* AuSnAs [P3m1], (11-20) surface, 7.8 Å film: r2SCAN meta-GGA mean distance to the nearest neighbour 2.649 Å, distance between the film's outermost nuclei 5.869 Å, shortest distance between two atoms 2.585 Å
* imiterite Ag₂HgS₂, (100) facet, 11.6 Å thick film: HSE06 hybrid DFT mean distance to the nearest neighbour 2.433 Å, distance between the film's outermost nuclei 9.779 Å, shortest distance between two atoms 2.350 Å
* tantalum carbide Ta₃C₂ [R3̄c], (101̄1) facet, 6.7 Å thick film: r2SCAN meta-GGA mean distance to the nearest neighbour 2.108 Å, distance between the film's outermost nuclei 5.627 Å, shortest distance between two atoms 2.033 Å
* Pb₂SeSn₂Te₃ [C2/m], (010) facet, 8.9 Å thick film: r2SCAN meta-GGA mean distance to the nearest neighbour 2.929 Å, distance between the film's outermost nuclei 7.038 Å, shortest distance between two atoms 2.757 Å
* TaRh2 [Pnma], (001) surface, 8.2 Å film: r2SCAN meta-GGA mean distance to the nearest neighbour 2.510 Å, distance between the film's outermost nuclei 6.564 Å, shortest distance between two atoms 2.434 Å
* Y-Rh-Ga compound Y₂RhGa₃, (101̄0)-oriented slab, ≈14-Å-thick layer with the outermost Ga substituted by Pb, indices in the ordered crystal's lattice basis: DFT (PBEsol) mean distance to the nearest neighbour 2.762 Å, height between the outermost atoms 13.56 Å, distance from a replaced site to the nearest atom of the rest of the film 3.026 Å
* Tl2TeCl2Br4 [C2/m], (001) surface, 12.1 Å film: HSE06 hybrid DFT mean distance to the nearest neighbour 2.770 Å, distance between the film's outermost nuclei 9.812 Å, shortest distance between two atoms 2.462 Å
* cesium selenide Cs₂Se, (010)-oriented slab, t ≈ 10 Å, outermost Cs atoms replaced with Tl: DFT (PBEsol) mean distance to the nearest neighbour 3.070 Å, height between the outermost atoms 7.244 Å, distance from a replaced site to the nearest atom of the rest of the film 2.879 Å
* InPd₂RhSn₂Y₃ [Amm2], (010) facet, 19.9 Å thick film: r2SCAN meta-GGA mean distance to the nearest neighbour 2.837 Å, distance between the film's outermost nuclei 18.26 Å, shortest distance between two atoms 2.712 Å
* WC-type SeZr [P6̄m2], (112̄0) facet, 10.6 Å thick film: r2SCAN meta-GGA mean distance to the nearest neighbour 2.713 Å, distance between the film's outermost nuclei 9.414 Å, shortest distance between two atoms 2.674 Å
* HfRhGe [P-62m], (10-10) surface, 22.7 Å film: r2SCAN meta-GGA mean distance to the nearest neighbour 2.598 Å, distance between the film's outermost nuclei 21.43 Å, shortest distance between two atoms 2.479 Å
* Co5Pd [P-3m1], (10-10) surface, 8.8 Å film: r2SCAN meta-GGA mean distance to the nearest neighbour 2.422 Å, distance between the film's outermost nuclei 7.613 Å, shortest distance between two atoms 2.368 Å
* platinum nickel germanide PtNiGe₂ [P2₁/m], (010) facet, 3.6 Å thick film: r2SCAN meta-GGA mean distance to the nearest neighbour 2.418 Å, distance between the film's outermost nuclei 2.699 Å, shortest distance between two atoms 2.390 Å
* scandium niobium oxide ScNb₂O₆ [P2₁/c], (001) facet, 11.3 Å thick film: r2SCAN meta-GGA mean distance to the nearest neighbour 1.929 Å, distance between the film's outermost nuclei 10.94 Å, shortest distance between two atoms 1.809 Å
* lanthanum indium germanide La₃In₂Ge [P3̄m1], (101̄0) facet, 14.0 Å thick film: r2SCAN meta-GGA mean distance to the nearest neighbour 3.185 Å, distance between the film's outermost nuclei 12.48 Å, shortest distance between two atoms 3.087 Å
* SiTeZr [P4/nmm], atomically thin sheet, 1L: r2SCAN+D3(BJ) mean distance to the nearest neighbour 2.777 Å, height between the outermost atoms 7.073 Å, lattice constant a 3.654 Å
* perovskite CaIrO₃, (001) facet, 10.5 Å thick film: r2SCAN meta-GGA mean distance to the nearest neighbour 2.035 Å, distance between the film's outermost nuclei 9.894 Å, shortest distance between two atoms 1.903 Å
* GaIn₃P₂Sb₂ [R3m], (112̄0) facet, 8.6 Å thick film: r2SCAN meta-GGA mean distance to the nearest neighbour 2.568 Å, distance between the film's outermost nuclei 7.761 Å, shortest distance between two atoms 2.311 Å
* Y-Rh-Pd compound Y₆Rh₅Pd [Cmmm], (010) facet, 21.5 Å thick film: r2SCAN meta-GGA mean distance to the nearest neighbour 2.916 Å, distance between the film's outermost nuclei 19.57 Å, shortest distance between two atoms 2.777 Å
* La-Y-In-Ga compound LaYInGa [P4mm], (110) facet, 7.8 Å thick film: r2SCAN meta-GGA mean distance to the nearest neighbour 3.151 Å, distance between the film's outermost nuclei 5.814 Å, shortest distance between two atoms 3.006 Å
* Mn-Au compound Mn₃Au₄ [I4/mmm], (110) facet, 4.7 Å thick film: DFT (PBEsol) (remark: not the ground state) mean distance to the nearest neighbour 2.676 Å, distance between the film's outermost nuclei 2.639 Å, shortest distance between two atoms 2.642 Å
* Co-Ni compound CoNi₃ [R3̄m], (101̄0) facet, 5.6 Å thick film: r2SCAN meta-GGA mean distance to the nearest neighbour 2.392 Å, distance between the film's outermost nuclei 4.803 Å, shortest distance between two atoms 2.360 Å
* hafnium iron germanide HfFe₄Ge₂ [P4₂/mnm], (100) facet, 6.9 Å thick film: r2SCAN meta-GGA mean distance to the nearest neighbour 2.469 Å, distance between the film's outermost nuclei 6.426 Å, shortest distance between two atoms 2.374 Å
* tungsten vanadium oxide WVO₄ [Pbcn], (010) facet, 5.5 Å thick film: r2SCAN meta-GGA (remark: not the ground state) mean distance to the nearest neighbour 1.827 Å, distance between the film's outermost nuclei 4.876 Å, shortest distance between two atoms 1.778 Å